According to DFT (r2SCAN), an N dangling bond (backed by two Si) with added F near the interface of Si3N4 on the polar faces of Al0.25Ga0.75N (1.8 Å into the amorphous Si3N4 from interface 2, the N face, (000-1), of Al0.25Ga0.75N against Si3N4) (remark: one site in one model; the site was built around H, so may be tight; a lower structure may be missing; the passivant doesn't stay bonded at the defect; the defect moves or rebonds away from this site; not checked against measurements) has an E<sub>B</sub> for F relative to F_i 4.7 Å into a-Si<sub>3</sub>N<sub>4</sub> (E<sub>F</sub> at Al<sub>0.25</sub>Ga<sub>0.75</sub>N midgap, E<sub>B</sub> > 0 bound) of -0.54 eV and an E<sub>b</sub> (>0 bound) vs. interstitial F at 4.7 Å in a-Si<sub>3</sub>N<sub>4</sub>, E<sub>F</sub> = E<sub>CBM</sub>(Al<sub>0.25</sub>Ga<sub>0.75</sub>N) of -0.54 eV.